Computed values

La2NiPt3Si4 (space group P-4m2, no. 115) was studied in r2SCAN meta-GGA, where its average volume per atom equals 17.9 Å^3/atom. Ta3VRu4 (space group Pmmm, no. 47) was studied in r2SCAN meta-GGA, where its average net Bader charge per Ta atom equals 1.25 e, its average net Bader charge per V atom equals 1.00 e and its average net Bader charge per Ru atom equals -1.19 e. Within r²SCAN+rVV10, Y5Sb4Se (space group I4/mmm) is found to have an imaginary part of the dielectric constant due to interband transitions at 0.5 eV of 2.1, an imaginary part of the dielectric constant due to interband transitions at 0.75 eV of 2.7, an imaginary part of the dielectric constant due to interband transitions at 1 eV of 4.2, an imaginary part of the dielectric constant due to interband transitions at 1.25 eV of 7.8, an imaginary part of the dielectric constant due to interband transitions at 1.5 eV of 7.9 and an imaginary part of the dielectric constant due to interband transitions at 2 eV of 11. Within HSE06 hybrid DFT, Mn2In2O7 (space group Fd-3m) is found to have a theoretical bandgap energy of 2.65 eV.